Calculated properties

At the DFT-PBEsol level, a (110) film of MgPd2Cu (about 11 Å thick, with Au for the outermost Cu) shows a work function of 4.54 eV.